DFT results

Within LAK, Ga2B2AsBi3 (C2, no. 5) (remark: doubtful: it includes the strain energy of another functional's geometry) is found to have a mixing enthalpy with respect to I-42m Ga4AsBi3 and I-42m B4AsBi3 of 76.03 meV/atom.